Calculated properties

Cl6CsPb2Rb (space group Pmn2_1)
functional: HSE06
computed smallest direct gap: 4.440 eV